DFT results

formula, symmetry, theory, magnetic moment per atom [μB per atom]
CuInF4, R-3m, GGA-PBEsol, 0.03